Simulation summary

| Formula | Symmetry | Method | Result | observed |
|---|---|---|---|---|
| Ca2MgAl2Si3O12 | P1 | r2SCAN shifted to the HSE06 gap | n_∞ 1.68; clamped-ion dielectric permittivity ε(∞) 2.81; real part of the complex refractive index at 589 nm 1.69; long-wavelength refractive-index anisotropy 0.028; birefringence value (Δn) at λ = 589 nm 0.029; V_d 74 | CaMg0.5AlSi1.5O6 (alloy, clinopyroxene, C2/c): refractive index = 1.714 (at 589 nm, greatest principal value) |
| Ca3IrGe3 | Cmcm | DFT (r2SCAN) | average interband ε₂ between 800 and 2500 nm 13 | - |
| Sc-V-Co compound Sc2VCo3 | P63/mmc | DFT (r2SCAN) | shortest V–Co distance 2.40 Å; shortest Sc–Co distance 2.73 Å | - |
| Sc-Pt-Al compound Sc6PtAl5 | Cmmm | DFT (r2SCAN) | maximum ρλ over the transport axes 34.1 ×10⁻¹⁶ Ω m² | - |
| magnesium iron tantalum oxide Mg2FeTa2O8 | C2/c | r2SCAN+U | modulus of rigidity 65.3 GPa; Young's modulus 171 GPa; Poisson's ratio ν 0.31; ρ_calc 6.74 g/cc; bulk modulus under hydrostatic loading 142 GPa; Ranganathan–Ostoja-Starzewski anisotropy index 0.39 | - |
| Rb2AgNp3O12 | R-3m | DFT (r2SCAN) | computed minimum direct band gap with spin-orbit coupling 0.66 eV | - |
| bismuth iridium sulfide Bi3IrS6 | P21/m | r2SCAN+rVV10 | computed minimum direct band gap 1.13 eV; computed band gap with SOC 0.72 eV | - |
| Zn-Ga-Al compound ZnGa9Al2 | P4/mmm | DFT (r2SCAN) | EFG V_zz (Zn) -3.09 ×10²¹ V/m²; EFG asymmetry parameter η at the Zn site 0.00; absolute value of eQV_zz/h at the zinc nucleus 9.10 MHz; max. NQR freq. (Zn) 2.73 MHz; EFG V_zz (Al) -1.20 ×10²¹ V/m²; EFG asymmetry parameter η at the Al site 0.00 | - |
| zirconium cobalt carbide ZrCoC | P-62m | DFT (r2SCAN) | absolute value of eQV_zz/h at the cobalt nucleus 2.63 MHz; max. NQR freq. (Co) 0.506 MHz | - |
| CsYTeSe | R3m | r2SCAN+rVV10 | EFG V_zz (Te) 1.67 ×10²¹ V/m²; EFG asymmetry parameter η at the Te site 0.00; EFG V_zz (Se) -0.85 ×10²¹ V/m²; EFG asymmetry parameter η at the Se site 0.00 | - |
| K7O2BrCl2 | I4/mmm | r2SCAN+rVV10 | average atomic basin volume of potassium from Bader analysis 22.1 Å³; average atomic basin volume of oxygen from Bader analysis 19.8 Å³; average atomic basin volume of bromine from Bader analysis 47.3 Å³; average atomic basin volume of chlorine from Bader analysis 42.7 Å³ | - |
| YMgSn | P-62m | DFT (r2SCAN) | formation energy per atom -0.61 eV per atom | - |